Computed values

Mg4ZnSe5 (R3m); r2SCAN+rVV10 (remark: without LO-TO splitting); highest-frequency Γ mode without LO–TO splitting: 339 cm⁻¹
C4H8ClLiO2 (P212121); r2SCAN+rVV10 (remark: without LO-TO splitting); highest-frequency Γ mode without LO–TO splitting: 3117 cm⁻¹
LiSrP (P63/mmc, #194); DFT (r2SCAN) (remark: without LO-TO splitting); highest-frequency Γ mode without LO–TO splitting: 409 cm⁻¹
BiScS2 (P2/c); r2SCAN+rVV10 (remark: has imaginary modes; without LO-TO splitting); highest-frequency Γ mode without LO–TO splitting: 347 cm⁻¹